{"formula": "LiSc2TcAg2", "sg": "P4/mmm", "xc": "phonons alone in r2SCAN, at 300 K", "electron λ_mfp (300 K, r2SCAN) [nm]": 10.2}
{"formula": "La2Ni2Zn", "sg": "Immm", "xc": "phonons alone in r2SCAN, at 300 K", "electron λ_mfp (300 K, r2SCAN) [nm]": 2.5}